Task: estimate the PBEsol on HSE06 geometries result for the Sc_Si defect in β-SiC (3C polytype, charge 0, spin 1/2, about C3v symmetry, nucleus: C with 3 Si at 1.87 Å and 1 Sc at 2.17 Å, with the most spin).
Answer: isotropic ¹³C hyperfine coupling a 32.4 MHz, axial ¹³C hyperfine coupling b (A∥ = a + 2b) 35.8 MHz and net spin on the atom (in its Voronoi cell) 0.376 electrons

Task: estimate the r2SCAN on HSE06 geometries result for the Al_C–B_C pair in cubic diamond (C) (charge +1, spin 1/2, about Cs symmetry, nucleus: C with 4 C at 1.53 to 1.54 Å, 2.37 Å from the atom with the most spin, mean of 2 alike) (remark: probably depends on the cell's size; in a test radical the isotropic part was over 25% off the all-electron value).
Answer: isotropic ¹³C hyperfine coupling a 10.4 MHz and axial ¹³C hyperfine coupling b (A∥ = a + 2b) 4.37 MHz